First-principles data

| Formula | Symmetry | Functional | Lattice vibrational free energy at 50 K [meV/atom] | Lattice vibrational free energy at 100 K [meV/atom] | Lattice vibrational free energy at 200 K [meV/atom] | Lattice vibrational free energy at 298 K [meV/atom] | Lattice vibrational free energy at 600 K [meV/atom] | Lattice vibrational free energy at 1000 K [meV/atom] |
|---|---|---|---|---|---|---|---|---|
| TaNSe | R-3m | r2SCAN+rVV10 | 55 | 52 | 40 | 18 | -86 | -280 |
| La3YV4O16 | C222 | r2SCAN | 69 | 67 | 57 | 39 | -51 | -225 |
| antiperovskite AlGd<sub>3</sub>C | - | r2SCAN | 31 | 25 | 2 | -31 | -175 | -426 |
| Al<sub>4</sub>GaP<sub>5</sub> | Imm2 | r2SCAN | 55 | 54 | 44 | 26 | -68 | -249 |
| Au<sub>2</sub>CuPS<sub>4</sub> | P1 | r2SCAN | 38 | 33 | 12 | -19 | -154 | -391 |
| Ca2W3O8 | Cm | r2SCAN+U | 69 | 68 | 60 | 45 | -37 | -200 |
| caesium tetrachloroaurate | C2/c | r2SCAN+rVV10 | 25 | 17 | -11 | -51 | -214 | -491 |
| SnSeS | C2/m | r2SCAN+rVV10 | 31 | 27 | 8 | -22 | -158 | -396 |
| AuAgBaSiTe<sub>4</sub> | C2 | r2SCAN+rVV10 | 19 | 9 | -25 | -70 | -251 | -552 |
| PdMnSr<sub>2</sub>O<sub>6</sub> | R-3 | r2SCAN+U | 56 | 55 | 44 | 25 | -70 | -254 |
| SnRb<sub>2</sub>Si<sub>3</sub>O<sub>9</sub> | P6<sub>3</sub>/m | r2SCAN | 82 | 80 | 70 | 53 | -32 | -196 |
| chalcopyrite silver thioaluminate | I-42d | r2SCAN | 42 | 37 | 19 | -9 | -134 | -359 |
| ZnAgF<sub>5</sub> | P-1 | r2SCAN | 47 | 44 | 28 | 4 | -110 | -320 |
| monoclinic K2TeBr6 | P21/c | r2SCAN+rVV10 | 16 | 7 | -26 | -71 | -253 | -554 |
| Mg<sub>2</sub>LaH<sub>7</sub> | P4<sub>1</sub>2<sub>1</sub>2 | r2SCAN | 135 | 134 | 129 | 120 | 70 | -41 |
| Ti<sub>2</sub>GeSi<sub>3</sub> | Pmmn | r2SCAN | 49 | 48 | 38 | 20 | -77 | -263 |
| barium zinc tungstate | Fm-3m | r2SCAN | 55 | 53 | 40 | 19 | -83 | -275 |
| KSn2(PO4)3 | R-3 | r2SCAN | 90 | 88 | 80 | 65 | -13 | -167 |
| VHfSi<sub>2</sub>O<sub>7</sub> | C2 | r2SCAN+U | 87 | 86 | 78 | 65 | -8 | -157 |
| antifluorite dipotassium selenide | - | r2SCAN+rVV10 | 19 | 12 | -16 | -56 | -222 | -502 |
| PtAgBa<sub>2</sub>O<sub>6</sub> | I4/m | r2SCAN | 46 | 43 | 27 | 2 | -114 | -325 |
| germanium(II) iodide | P6<sub>3</sub>mc | r2SCAN+rVV10 | 13 | 3 | -32 | -79 | -267 | -578 |
| Al<sub>2</sub>SeO<sub>6</sub> | Pnnm | r2SCAN | 91 | 91 | 87 | 78 | 20 | -109 |
| CaHI | P4/nmm | r2SCAN+rVV10 | 70 | 66 | 49 | 23 | -90 | -292 |